Calculated properties

Crystal	Space group	Case	Method	Average volume per atom [Å³ per atom]
Ti3Ga4	Immm, orthorhombic	-1% strain applied along the [100] axis	DFT (PBEsol)	15.4